1. La2ZnO4 (#138): r2SCAN+U bulk modulus B 133 GPa
2. Ti3MoN4 (#217): DFT-r2SCAN bulk modulus B 298 GPa
3. In4GaAl3P8 (#1): r2SCAN+rVV10 bulk modulus B 81 GPa
4. Cs4CaIn2As4 (Pccm): DFT-r2SCAN bulk modulus B 13 GPa
5. Bi3SbS6 (P21/m): r2SCAN+rVV10 bulk modulus B 40 GPa
6. NdCuO3 (#167): DFT-r2SCAN bulk modulus B 185 GPa
7. BaPbSnTeSe2 (#8): r2SCAN+rVV10 bulk modulus B 37 GPa
8. ScHf3TiMoN6 (#5): DFT-r2SCAN bulk modulus B 261 GPa
9. Sr2CaO3 (#70): r2SCAN+rVV10 bulk modulus B 103 GPa
10. Cs2Li2Ba2MgF10 (#139): r2SCAN+rVV10 bulk modulus B 54 GPa
11. Nb5Au2 (#139): DFT-r2SCAN bulk modulus B 182 GPa
12. NiVTcO7 (#148): r2SCAN+U+rVV10 bulk modulus B 53 GPa